Computed values

| Formula | Symmetry | System | Theory | Spin density integrated over the atom's Voronoi cell [electrons] |
|---|---|---|---|---|
| monoclinic HfO2 | - | Lu incorporated on the Hf sublattice complexed with the Cu interstitial, charge +1, spin 1/2, about C1 symmetry, nucleus: Hf with 7 O at 2.05 to 2.24 Å and 1 Cu at 2.55 Å, 2.55 Å from the atom with the most spin | PBEsol on HSE06 geometries | -0.005 |
| 4H-SiC | P63mc | antisite Si on the C sublattice complexed with vanadium incorporated on the Si sublattice, 4H polytype, charge 0, spin 1/2, on the quasi-cubic site of C and the quasi-cubic site of Si, about C1 symmetry, nucleus: Si with 4 C at 1.86 to 1.94 Å, 2.67 Å from the atom with the most spin | DD-PBE0 on HSE06 geometries | 0.014 |